Within PBE0, MnGa4 (space group No. 229) is found to have a magnetic moment of 0.02 μB/atom.